First-principles data

Formula & Symmetry & System & Method & Remark & Result \\
\hline
Mo$_{2}$Rh$_{2}$Pt$_{5}$ & C2/m & - & PET-MAD-S 1.6 (machine-learned potential) & - & lowest optical phonon at the zone centre (negative if imaginary) 85.62 cm⁻¹ \\
MnCo$_{3}$(0001) surface & R-3m & 15.8 Å thick film & HSE & doubtful: the result may owe much to the strain of another method's geometry & net moment 2.32 μB per atom \\
MnP-type RhSb(001) surface & - & 15.8 Å thick film & HSEsol & doubtful: it includes the strain energy of another functional's geometry & surface energy 1.25 J/m² \\
CrCu$_{7}$ & Fm-3m & neutral Cu antisite on the Cr site, supercell size: 32 atoms, chemical potential limit: Cu-rich & r²SCAN & - & defect formation energy 0.01 eV \\
Ti5In4 & I4/mmm & - & GGA-PBEsol & - & energy of formation -0.15 eV per atom \\
B2 TiRu & Pm-3m & Ni substituting for Ru, 1 in 16 & GGA-PBEsol & - & substitution energy 1.01 eV \\
ZrRuIn & - & film, in (010) orientation,, t$_{film}$ ≈ 12 Å, surface ∥ parent {001}_tet, Cd replacing the outermost In & GGA-PBEsol & - & work function 3.70 eV \\
CaCu$_{2}$Al & P6$_{3}$/mmc & neutral Ca antisite on the Al site, supercell size: 32 atoms & r²SCAN & - & mean outward shift of the defect site's first shell of neighbours 0.183 Å; largest shift of a host atom 0.198 Å \\
V$_{3}$SnO$_{8}$ & P2 & neutral vanadium monovacancy (site 2 of 3), vs. pure elements, 24 atoms/cell & r²SCAN & doubtful & defect formation energy 6.18 eV \\
α-cristobalite GeO$_{2}$(100) surface & P4$_{1}$2$_{1}$2 & 7.5 Å thick film & PBEsol+D3(BJ) & - & electron affinity 4.48 eV \\
Ta$_{3}$Mo$_{5}$ & Cmmm & neutral Mo antisite on the Ta site (site 2 of 2), supercell size: 32 atoms, chemical potential limit: Mo-rich & PET-OMat-S (machine-learned potential) & - & defect formation energy -0.18 eV \\
Nb$_{3}$Si$_{2}$ & P4/mbm & Bi replacing Si, 1 out of 12 & r²SCAN & - & density of states within about 0.4 eV of the Fermi level 0.556 states/eV per atom \\
VPd$_{6}$Cu$_{5}$ & Cmmm & - & HSE & - & density of states within about 0.4 eV of the Fermi level 0.376 states/eV per atom \\
Sc$_{4}$HfTiO$_{10}$ & Cm & neutral Sc monovacancy (site 3 of 4), supercell size: 48 atoms & r²SCAN & - & net spin moment of the cell 3 μB; largest spin moment on one atom 0.756 μB \\
Ru2CoNi & R-3m & (11-20) surface, 5.2 Å film & HSE & - & net moment 1.56 μB per atom \\
CdSbP & C2 & (100) surface, 4.4 Å film & r²SCAN & - & ionization potential 4.67 eV \\
CuInSTe(010) surface & Cc & 8.2 Å thick film & r²SCAN & - & ionization potential 5.06 eV \\
RhPtNi$_{2}$Ge$_{2}$ & P4mm & neutral Rh monovacancy, supercell size: 24 atoms & SCAN+rVV10 & - & density of states within about 0.4 eV of the Fermi level 0.408 states/eV per atom \\
Y$_{4}$CuIn & P2$_{1}$/m & - & LDA & - & density of states within about 0.4 eV of the Fermi level 1.077 states/eV per atom \\
WC-type MoC & - & Si replacing Mo, 1 out of 18 & HSE & - & density of states within about 0.4 eV of the Fermi level 0.207 states/eV per atom \\
Ni$_{3}$PtO$_{8}$ & P-3m1 & - & r²SCAN & - & calculated band gap 0.87 eV \\
Pd$_{2}$Au$_{8}$Ag & C2/m & - & HLE17 & - & calculated band gap 0.00 eV \\
Mg$_{2}$MnCl$_{6}$ & C2/m & - & r2SCAN+rVV10 & - & largest spin moment on one atom 4.560 μB \\
Al$_{3}$GaMn$_{3}$O$_{12}$Y & #148 & - & HSE & not the ground state & density 5.296 g/cm³; mean distance to the nearest neighbour 1.928 Å; lattice constant a 10.20 Å; lattice constant c 6.230 Å; mean distance from Al to its 6 nearest neighbours 1.901 Å; mean distance from Ga to its 6 nearest neighbours 1.955 Å \\